At the r2SCAN on r2SCAN+rVV10 geometries level, the reaction Si-C + HF → Si-F + H-C of one molecule with one Si-C bond in a-SiCN:H with 21 at.% H (modeled as Si46N32C26H28) (at one 1.91 Å bond picked as typical, with the attacked Si bonded to 2 N and 2 C, and the leaving C to 1 H and 3 Si at angles of 97°, 112° and 127° to the bond) (remark: not checked against measurements; the glass is a bond-switching model; this glass's gap and easiest reactions may be those of defects) shows an energy of the unreacted molecule adjacent to the bond vs. the isolated molecule and guest-free glass of -0.45 eV.
At the B3LYP-D4/C-PCM level, the third intermediate in the aqueous cleavage of the Si-O bond of Si(OH)3-OGe(OH)3 (a cluster model of SiGe's oxide) by water (3 further explicit waters, in pure water, associative path; at this point: adduct) shows a r(Si–O_leaving) of 1.928 angstrom.
According to r2SCAN, H interstitial defect in amorphous Ga2O3 (180-atom sample no. 7) (remark: a learned potential made the glass; not checked against measurements; the RPA puts such levels lower in energy) has a thermodynamic transition level (+1/-1) below EC (most favorable site per charge state, only hydride configurations at q = -1) of -0.49 eV and a thermodynamic (+1/-1) level measured downwards from the conduction band minimum, with the site optimized separately for each charge state of -0.12 eV.
At the a collision-limit estimate on CCSD(T)//PBE0-D3(BJ) level, the gas-phase reaction AlEt2Cl → AlEtCl + Et (remark: not checked against measurements) shows a log10 of the upper limit to the high-pressure-limit rate constant (s⁻¹) at 200 °C of -15.1, a log10 of the upper limit to the high-pressure-limit rate constant (s⁻¹) at 300 °C of -8.9 and a log10 of the upper limit to the high-pressure-limit rate constant (s⁻¹) at 400 °C of -4.6.
According to ωB97M-V//ωB97X-D3(BJ), gaseous ZnMe2(SMe2) (name: (dimethyl sulfide)dimethylzinc) (remark: the ion is at best metastable) has a sulfur 3p content of the orbital containing the added electron in the fragmented negative ion of 88 %, a hydrogen 1s content of the orbital containing the added electron in the fragmented negative ion of 5 %, a carbon 2p content of the orbital containing the added electron in the fragmented negative ion of 4 % and a root-mean-square radius of the orbital occupied by the excess electron in the dissociated anion of 1.7 angstrom.
At the r2SCAN+rVV10 level, Mg-doped wurtzite ZnO with Mg on 33.3% of cation sites ((0001) film at 0% biaxial strain, one quasi-random Zn32Mg16O48 cell, uniform polarization reversal through the layered hexagonal structure) (remark: not checked against measurements) shows a barrier height for polarization switching of 201.1 meV per formula unit and an E_reversed − E_initial (dopants fixed in place) of -0.1 meV per formula unit.
According to transition-state theory on optB88-vdW//r2SCAN+rVV10, the reaction W(CO)6 → W(CO)5* + CO at a full inhibitor layer of (dimethylamino)trimethylsilane (bound by SiMe3(NMe2) + H* → SiC3H9* + C2H7N; 2.8 per nm²) on amorphous SiO2 surface with an OH density of 4.1 nm⁻² (1.45 nm² cell, gas at 10 Pa) (remark: not checked against measurements; an unconfirmed saddle; one patch of a glass that a learned potential made; the slab has a lower form; with estimated vibrations) has an Arrhenius parameter Ea for the rate constant from the adsorbed state at 250 °C of 2.09 eV, a decadic logarithm of the rate coefficient in s⁻¹ for reaction out of the adsorbed state at 250 °C of -8.1, a lg(k_rev/s⁻¹), T = 250 °C of 8.2 and a log10 γ (γ = reaction probability per collision) at 250 °C of -18.6.
At the B3LYP-D4/C-PCM level, the aqueous oxidation of the Si-Si bond of SiH(SiH3)2-SiH3 (a cluster model of silicon) by H2O2 with H3O⁺ (3 further explicit waters, etchant at 1 mol/L, its parts already together, one-step oxidation) (remark: this method missed its lab check) shows a rise in G at 25 °C evaluated between the same two points as the ωB97M-V barrier of 127.3 kJ/mol.
At the PBE0-D3(BJ)/SMD//B3LYP-D4 with no outer waters and a literature proton hydration energy level, the aqueous-phase deprotonation [Ru(C6H5N3)(H2O)5]³⁺ → [Ru(C6H5N3)(OH)(H2O)4]²⁺ + H⁺ (ligand, in any protonation state: benzotriazole) (remark: the same calculation in ωB97M-V/SMD missed its lab check; the method's mean absolute error on like measurements is 4.1 log units) shows an acid ionization constant (pK_a) at 25 °C of -5.9.
According to r2SCAN, an O atom (bonded to 3 In and 1 Ga; 3.04 Å from the defect) at interstitial H (charge -1; as a hydroxyl; nearest metals In at 2.3 Å, In at 2.5 Å, Zn at 2.5 Å, In at 2.6 Å and In at 2.8 Å) in a-InGaZnO (In:Ga:Zn = 4:2:3) (remark: not checked against measurements; a learned potential made the glass; metals trap two of the electrons, and in HSE06 such forms are almost never as stable as charge +1; without the cell's charged background, about 0.2 eV higher per unit of positive charge; with the core hole its sign may differ) has an O 1s BE shift (initial state only) vs. mean O BE of the defect-free film of 0.71 eV and an initial-state O 1s core-level binding energy shift relative to the same atom in the defect-free structure of 0.44 eV.
According to DD-r2SCAN + one-dimensional multiphonon theory with HSE06 coupling, the Re_Hf defect in monoclinic HfO2 (net spin 0 μB at charge +3 and 1 μB at charge +2) (remark: the host also self-traps holes; the repulsion is overstated; such values missed their lab check badly, and real capture can be far faster) has a hole trapping cross-section at 300 K, direct multiphonon mechanism, trap charge +2 before capture of 3.8e-24 cm².
At the PBEsol (partly with r2SCAN force constants) + T-matrix and Boltzmann transport level, the Sb_B defect in cubic BP (charge +2, no free-carrier scattering, 1e20 defects/cm³, 300 K, relaxation-time approximation) (remark: the same calculation in r2SCAN missed its lab check on dopants that give free carriers; from a small supercell, whose images affect the defect strongly) shows a phonon frequency at 50% thermal conductivity accumulation of 5.9 THz and a phonon mean free path at 50% cumulative thermal conductivity of 95 nm.
According to DD-PBE0 on HSE06 geometries, the (B_Al–Va_Al) defect complex in wurtzite AlN (space group P63mc) (charge -2, spin 1/2, about C1 symmetry, nucleus: Al with 4 N at 1.87 to 1.95 Å, 1.95 Å from the atom with the most spin) has a ²⁷Al nuclear quadrupole coupling constant (NQCC) of 6.12 MHz and a Voronoi atomic spin population ρ of 0.002 electrons.
At the HSE06 on r2SCAN geometries level, an O atom (bonded to 1 In, 2 Ga and 1 Zn; to 2 Ga and 1 Zn without the defect; 3.98 Å from the defect) at an O vacancy holding two H (charge +2; as one H on metal and a hydroxyl; the missing O was bonded to 3 In; nearest metals In at 2.0 Å, In at 2.3 Å, In at 2.6 Å, In at 2.9 Å and In at 3.3 Å) in a-InGaZnO (In:Ga:Zn = 5:1:6) (remark: such values missed their lab check; a learned potential made the glass) shows a nuclear quadrupole coupling constant C_Q of ¹⁷O of 4.56 MHz.
According to PBEsol on rescaled r2SCAN geometries, a free-standing 1.79 nm thick (110) film of W (space group Im-3m) (8 atomic layers, 300 K, current along [001]) (remark: not checked against measurements) has a conductance per unit width in the ballistic limit (Fermi energy shifted by -0.2 eV) of 25.3 G₀/nm, a conductance per unit width in the ballistic limit (Fermi energy shifted by -0.1 eV) of 24.9 G₀/nm, a conductance per unit width in the ballistic limit (Fermi energy shifted by +0.1 eV) of 27.8 G₀/nm and a conductance per unit width in the ballistic limit (Fermi energy shifted by +0.2 eV) of 29.1 G₀/nm.
According to ωB97M-V//ωB97X-D3(BJ), the gas-phase dissociative electron attachment e⁻ + SiCl3(OCH2CF3) → SiCl3 + OCH2CF3⁻ (remark: not checked against measurements) has a thermochemical threshold at 0 K of 2.58 eV.
According to r2SCAN, a-Ga-Zn-O (Ga:Zn = 1:5) containing an H_i defect (charge +1, as a hydroxyl whose O is bonded to Zn at 1.99 Å, Zn at 2.00 Å, Zn at 2.07 Å, with the next O 1.56 Å from H) (remark: a learned potential made the glass; this method's wavenumbers just missed their lab check) has a harmonic O–H bond-stretching wavenumber of 2827 cm^-1, an O–H distance of 1.008 angstrom and a Bader atomic charge of H of 0.63 e.
According to r2SCAN, a Zn atom (with a share of the trapped electrons; neighbours O at 1.92, 1.96 and 1.98 Å; nearest metal Ga at 2.41 Å; 2.19 Å from the defect) at interstitial H (charge -1; as a hydroxyl; nearest metals Zn at 2.2 Å, Zn at 2.4 Å, Zn at 2.4 Å, Ga at 2.6 Å and In at 2.9 Å) in a-InGaZnO (In:Ga:Zn = 1:1:4) (remark: such values missed their lab check; a learned potential made the glass; it may ionize in a larger cell; metals trap two of the electrons, and in HSE06 such forms are almost never as stable as charge +1) has a ⁶⁷Zn NQCC (C_Q) of 14.0 MHz and an asymmetry parameter of the nuclear quadrupole interaction of 0.52.
At the r2SCAN level, slip by [001] on (110) in RuAl (space group Pm-3m) shows a Burgers vector magnitude of the slip of 2.983 angstrom.
According to transition-state theory with Eckart tunneling on PW6B95-D3(BJ)//ωB97X-D3(BJ), the gas-phase reaction SiCl(CH3)3 + cyclo[CH2SiH2CH2SiH2] → Si(CH3)3(CH2SiH2CH2SiH2Cl) (second reactant: a molecular model of a carbosilane ring of two Si; surface modeled: a low-k organosilicate) (remark: not checked against measurements; another of the model's groups binds in the highest saddle, which may lie too low) has a log₁₀ of the second-order rate constant (cm³ molecule⁻¹ s⁻¹) in the infinite-pressure limit at 100 °C of -41.7, a log₁₀ of the second-order rate constant (cm³ molecule⁻¹ s⁻¹) in the infinite-pressure limit at 200 °C of -36.2, a log₁₀ of the second-order rate constant (cm³ molecule⁻¹ s⁻¹) in the infinite-pressure limit at 300 °C of -32.5 and a log₁₀ of the second-order rate constant (cm³ molecule⁻¹ s⁻¹) in the infinite-pressure limit at 400 °C of -29.9.
According to r2SCAN, Co at the coincidence boundary between Cu (111) and 3C-SiC (-1-1-1) terminated by C (substituting on the most compressed Cu site, one solute atom per 0.72 nm², matched at 13:9 surface cells, rotated by 13.9°, SiC strained by -1.4% and -1.4%) (remark: not checked against measurements; an idealized interface, with no sites tried inside the SiC) has a segregation energy relative to a substitutional site in bulk Cu (negative = favorable segregation) of -0.10 eV.
At the LAK on r2SCAN geometries level, an In atom (bonded to 6 O at 2.05 to 2.35 Å) in a-InGaZnO4 (low density, 5.53 g/cc) (defect-free, quenched sample 5) (remark: such values missed their lab check, which had only other elements; a learned potential made the glass) shows a ¹¹⁵In C_Q of -148 MHz.
According to r2SCAN ΔSCF on r2SCAN+rVV10 geometries, a C atom (bonded to H, 2 C and Ru, and to Ir of the surface) of intact adsorbed Ru(EtCp)2 on Ir(111), with a quarter layer of O in fcc hollows (2×2) (coverage 0.98 per nm²) (remark: not checked against measurements; partly dissociated, with a bond stretched by over 18%) has a C 1s core-level shift (CLS), vacuum-aligned by adding the adsorbate-free surface's work function, referenced to C bonded to H, 2 C and Ru in an isolated Ru(EtCp)2 molecule (heavy-neighbour distances 1.43, 1.43 and 2.18 Å) of 0.73 eV, an initial-state part of the C 1s shift (relative to C bonded to H, 2 C and Ru in gaseous Ru(EtCp)2, 1.43, 1.43 and 2.18 Å from its heavy neighbours, after adding the adsorbate-free surface's work function) of 2.78 eV and a final-state (screening) part of the C 1s shift (relative to C bonded to H, 2 C and Ru in gaseous Ru(EtCp)2, 1.43, 1.43 and 2.18 Å from its heavy neighbours, after adding the adsorbate-free surface's work function) of -2.05 eV.
According to r2SCAN, the P_Ti defect in rutile (TiO2) has an unpaired-electron count n_unp at a net charge of +1 of 0.0 and an unpaired-electron count n_unp at a net charge of 0 of 1.